DFT results

## Pb2Fe2OS2F2 [I4/mmm, tetragonal], under 4 GPa pressure
HSE06 results
remark: doubtful
calculated band gap: 1.4 eV